Computed values

orthorhombic intermetallic W7Mo5 in Cmmm, neutral antisite W on the Mo sublattice (WMo) (site 2 of 3), 24 atoms per supercell | r2SCAN meta-GGA | mean outward relaxation of the nearest neighbours around the defect 0.002 angstrom | largest displacement of a host atom 0.003 angstrom
triclinic Al6GaP3As4 in P-1, neutral antisite Ga on the Al sublattice (GaAl) (next to 1 As and 5 P), 28 atoms per supercell | r2SCAN meta-GGA | mean outward relaxation of the nearest neighbours around the defect 0.038 angstrom | largest displacement of a host atom 0.048 angstrom
tetragonal lanthanum nickel phosphide La2Ni3P4 in P-4m2, neutral La monovacancy (VLa), 36 atoms per supercell | r2SCAN meta-GGA | mean outward relaxation of the nearest neighbours around the defect -0.035 angstrom | largest displacement of a host atom 0.074 angstrom
tetragonal intermetallic NiAl8 in I4/mmm, neutral Al monovacancy (VAl) (next to 11 Al and 1 Ni), 27 atoms per supercell | r2SCAN meta-GGA | mean outward relaxation of the nearest neighbours around the defect -0.018 angstrom | largest displacement of a host atom 0.146 angstrom
hexagonal VMoS3Te in P-6m2, neutral S monovacancy (v(S)) (site 3 of 3), 36 atoms per supercell | r²SCAN+D3(BJ) | mean outward relaxation of the nearest neighbours around the defect 0.350 angstrom | largest displacement of a host atom 1.398 angstrom
orthorhombic Zn4SSe2Te in Amm2, neutral Zn monovacancy (VZn) (next to 2 S and 2 Se), 32 atoms per supercell | r2SCAN meta-GGA | mean outward relaxation of the nearest neighbours around the defect 0.021 angstrom | largest displacement of a host atom 0.233 angstrom
Co4ZnGa3 in P4/mmm, neutral Co vacancy (next to 8 Ga), 32-atom cell | DFT (PBEsol) | mean outward relaxation of the nearest neighbours around the defect -0.054 angstrom | largest displacement of a host atom 0.058 angstrom
tetragonal titanium gallium nitride Ti6Ga2N in P4/mmm, neutral antisite Ga on the Ti sublattice (GaTi) (14-fold site), 36 atoms per supercell | r2SCAN meta-GGA | mean outward relaxation of the nearest neighbours around the defect 0.016 angstrom | largest displacement of a host atom 0.123 angstrom
orthorhombic tantalum vanadium silicide TaV2Si6 in C222, neutral vanadium monovacancy (v(V)), 36 atoms per supercell | r2SCAN meta-GGA | mean outward relaxation of the nearest neighbours around the defect -0.035 angstrom | largest displacement of a host atom 0.119 angstrom
Mg3Zn8Ga in Cm, neutral Mg vacancy (next to 3 Ga, 1 Mg and 12 Zn), 36-atom cell | DFT (PBEsol) | mean outward relaxation of the nearest neighbours around the defect -0.062 angstrom | largest displacement of a host atom 0.260 angstrom
monoclinic SnCa2GeTe4 in P2/m, neutral Ca monovacancy (VCa) (site 2 of 2), 32 atoms per supercell | r2SCAN meta-GGA | mean outward relaxation of the nearest neighbours around the defect 0.058 angstrom | largest displacement of a host atom 0.105 angstrom
Y8Ge5S in I-4, neutral Y vacancy (3-fold site), 28-atom cell | r2SCAN meta-GGA | mean outward relaxation of the nearest neighbours around the defect 0.176 angstrom | largest displacement of a host atom 0.406 angstrom